Calculated properties

| compound | case | method | remark | transition level above valence band of amorphous InGaZnO4 (+4/+2) [eV] |
|---|---|---|---|---|
| O vacancy with added 2 H near the interface of amorphous SiO$_2$ on amorphous InGaZnO$_4$ (model 2) | within non-crystalline SiO$_2$, 5.7 Å from interface no. 2 | TASK | one site in one model; a metastable level in HSE06; the passivant doesn't stay bonded at the defect; includes a wider rearrangement of the stack; an unsure charge correction; the same calculation in HSE06 missed its lab check | 2.10 |